{"formula": "rutile SnO2", "case": "Mn_{Sn}, charge +1, spin 2, about C2v symmetry, nucleus: Sn with 6 O at 2.05 to 2.11 Å, 3.59 Å from the atom with the most spin, mean of 2 alike", "xc": "DD-PBE0 on HSE06 geometries", "remark": "the isotropic part lacks core polarization", "a_iso(¹¹⁹Sn) [MHz]": -15.4, "anisotropic part (A∥ − a)/2 of the ¹¹⁹Sn hyperfine interaction [MHz]": -0.97}